Computed values

the study of adsorption in BEEF-vdW (on RPBE's structures) predicts that rock-salt ScSb(1 0 0) has a BEEF-vdW ensemble uncertainty in the O adsorption energy of 0.32 eV. the study of adsorption in BEEF-vdW (on RPBE's structures) predicts that hexagonal Y2Ge(10-10) (P-62m) has a BEEF-vdW ensemble uncertainty in the O adsorption energy of 0.48 eV. the study of adsorption in BEEF-vdW (on RPBE's structures) gives the (110) surface of B2 FeCo (Pm-3m) a BEEF-vdW ensemble uncertainty in the O adsorption energy of 0.22 eV. the study of adsorption in BEEF-vdW (on RPBE's structures) gives triclinic ScTi9N9(-1 2 1) (P-1) a BEEF-vdW ensemble uncertainty in the O adsorption energy of 0.45 eV. the study of adsorption in BEEF-vdW (on RPBE's structures) gives EuGe2-type SrGe2(01-11) a BEEF-vdW ensemble uncertainty in the O adsorption energy of 0.31 eV, a BEEF-vdW ensemble standard deviation of the OOH adsorption energy of 0.40 eV and a BEEF-vdW ensemble uncertainty in the adsorption energy difference between O and OOH of 0.19 eV. the study of adsorption in BEEF-vdW (on RPBE's structures) gives hexagonal Fe5Si3(0001) (P63/mcm) a BEEF-vdW ensemble uncertainty in the O adsorption energy of 0.23 eV. the study of adsorption in BEEF-vdW (on RPBE's structures) gives tetragonal ZrCd(0 0 1) (P4/nmm) a BEEF-vdW ensemble uncertainty in the O adsorption energy of 0.38 eV. the study of adsorption in BEEF-vdW (on RPBE's structures) gives tetragonal La5PdSe4(0 0 1) (I4/mmm) a BEEF-vdW ensemble uncertainty in the O adsorption energy of 0.41 eV, a BEEF-vdW ensemble standard deviation of the CO adsorption energy of 0.17 eV and a BEEF-vdW ensemble uncertainty in the adsorption energy difference between O and CO of 0.30 eV. the study of adsorption in BEEF-vdW (on RPBE's structures) gives the (10-11) surface of Mo3Se4 (R-3) a BEEF-vdW ensemble uncertainty in the O adsorption energy of 0.37 eV, a BEEF-vdW ensemble standard deviation of the OOH adsorption energy of 0.43 eV and a BEEF-vdW ensemble uncertainty in the adsorption energy difference between O and OOH of 0.20 eV. the study of adsorption in BEEF-vdW (on RPBE's structures) gives rock-salt ZrC(1 0 0) (Fm-3m) a BEEF-vdW ensemble uncertainty in the O adsorption energy of 0.13 eV. the study of adsorption in BEEF-vdW (on RPBE's structures) gives the (01-18) surface of Ti4C3N (R-3m) a BEEF-vdW ensemble uncertainty in the O adsorption energy of 0.14 eV. the study of adsorption in BEEF-vdW (on RPBE's structures) gives the (0001) surface of ScAl2B6 (P6/mmm) a BEEF-vdW ensemble uncertainty in the O adsorption energy of 0.28 eV. the study of adsorption in BEEF-vdW (on RPBE's structures) gives monoclinic MnIr2(2 0 -1) (Cm) a BEEF-vdW ensemble uncertainty in the O adsorption energy of 0.27 eV. the study of adsorption in BEEF-vdW (on RPBE's structures) gives orthorhombic Ir2Si(0 1 3) (Pnma) a BEEF-vdW ensemble uncertainty in the O adsorption energy of 0.17 eV, a BEEF-vdW ensemble standard deviation of the CO adsorption energy of 0.12 eV and a BEEF-vdW ensemble uncertainty in the adsorption energy difference between O and CO of 0.19 eV. the study of adsorption in BEEF-vdW (on RPBE's structures) gives monoclinic Pd2PbBi(0 0 1) (Cm) a BEEF-vdW ensemble uncertainty in the O adsorption energy of 0.30 eV, a BEEF-vdW ensemble standard deviation of the OOH adsorption energy of 0.34 eV and a BEEF-vdW ensemble uncertainty in the adsorption energy difference between O and OOH of 0.16 eV. the study of adsorption in BEEF-vdW (on RPBE's structures) gives monoclinic Sc5HfC4(1 0 0) (C2/m) a BEEF-vdW ensemble uncertainty in the O adsorption energy of 0.56 eV. the study of adsorption in BEEF-vdW (on RPBE's structures) predicts that orthorhombic Ti6Ge5(0 1 0) (Ibam) has a BEEF-vdW ensemble uncertainty in the O adsorption energy of 0.35 eV. the study of adsorption in BEEF-vdW (on RPBE's structures) gives orthorhombic Ho3Ag4Sn4(1 2 1) (Immm) a BEEF-vdW ensemble uncertainty in the O adsorption energy of 0.36 eV, a BEEF-vdW ensemble standard deviation of the OOH adsorption energy of 0.35 eV and a BEEF-vdW ensemble uncertainty in the adsorption energy difference between O and OOH of 0.20 eV. the study of adsorption in BEEF-vdW (on RPBE's structures) predicts that tetragonal LaMn2Si2(0 0 1) (I4/mmm) has a BEEF-vdW ensemble uncertainty in the O adsorption energy of 0.33 eV, a BEEF-vdW ensemble uncertainty in the N adsorption energy of 0.31 eV and a BEEF-vdW ensemble uncertainty in the adsorption energy difference between N and O of 0.22 eV. the study of adsorption in BEEF-vdW (on RPBE's structures) predicts that tetragonal Fe5Ni2(0 0 1) (I4/mmm) has a BEEF-vdW ensemble uncertainty in the O adsorption energy of 0.18 eV.